First-principles data

Within hybrid DFT (HSE06), an O vacancy close to the interface between SiO₂ and 4H-SiC(112̄0) (1.7 Å from interface 2 in a-SiO₂, coordinated by 2 Si) (remark: one site in one model; one charge is only metastable; this method missed its lab check) is found to have a transition level above valence band of 4H-SiC (0/-1) of 3.46 eV, a transition level below conduction band of 4H-SiC (0/-1) of -0.32 eV, a transition level above valence band of amorphous SiO2 (0/-1) of 5.60 eV and a transition level below conduction band of amorphous SiO2 (0/-1) of 1.87 eV.